Crystal & Symmetry & Case & Method & Remark & ZPE-uncorrected E_bind(N_i–vacancy) with attraction taken as positive [eV] & Interstitial N–vacancy binding energy including zero-point energy (positive = attractive) [eV] \\
\hline
Ti2AlC & P6_3/mmc & nitrogen trapped by the titanium vacancy, N next to 2 Al and 2 Ti, one Al atom moved from its own site to a site of Ti & r2SCAN meta-GGA & not checked against measurements; the lone vacancy reconstructs, with one Al atom moved from its own site to a site of Ti & 0.17 & 0.19 \\